DFT results

According to harmonic transition-state theory on RPBE//rev-vdW-DF2, H$_{2}$O(ads) → OH(ads) + H(ads) on Ru(0001) at an O precoverage of 11.8 nm⁻² (periodic surface cell of 1.02 square nanometres) (remark: the layer rearranges into a higher form than its reference, and a lower one may exist) has a log10 of the forward rate constant in s⁻¹ at 200 °C of -1.9, a log10 of the forward rate constant in s⁻¹ at 300 °C of 0.7 and a log10 of the forward rate constant in s⁻¹ at 400 °C of 2.5.